Calculated properties

r2SCAN+rVV10 with HSE06 band edges run on I4mm Pb2ZrTiO6(110) [perovskite (100)] on P4/nmm AgLaOS(001) finished: valence band offset (Pb2ZrTiO6 relative to AgLaOS) = -0.643 eV
r2SCAN+rVV10 run on orthorhombic TiGe2(001)/rhombohedral NiS(10-11), lattice match 3 finished: work of separation per unit area = 2.06 J m⁻², minimum distance across the interface d_min = 2.27 angstrom, work function of TiGe2 minus that of NiS = -1.07 eV
r2SCAN+rVV10 with HSE06 band edges run on body-centered cubic Nb(110)/SiO2(110) (I-42d), lattice match 4 (remark: this method failed a lab check: a barrier's change between two metals on one substrate) finished: electron Schottky barrier = 2.86 eV, hole Schottky barrier = 4.96 eV
r2SCAN+rVV10 with HSE06 band edges run on Fm-3m TiN(100) on I41/amd NbBO4(110) (remark: this method failed a lab check: a barrier's change between two metals on one substrate) finished: electron Schottky barrier = 0.423 eV, hole Schottky barrier = 3.88 eV
r2SCAN+rVV10 run on cubic VN(100)/cubic Cs2TeCl6(100) finished: minimum distance across the interface d_min = 2.80 angstrom, interface dipole potential step ΔV = 0.755 eV
derived from HSE06 and from an estimate of the branch point (r2SCAN+rVV10) run on Ga2GeSe (I-42d) finished: E_BP − E_CBM (shifted) = -0.873 eV
r2SCAN+rVV10 run on monoclinic NdCuS2(110)/tetragonal Ga2AsP(100) [zincblende (110)] finished: work of separation per unit area = 0.746 J m⁻², minimum distance across the interface d_min = 2.34 angstrom, interface dipole potential step ΔV = -0.382 eV
dielectric-dependent PBE0 run on amorphous LaPO4 on GaN (remark: a learned potential made the glass) finished: calculated electronic band gap of the insulating layer = 7.50 eV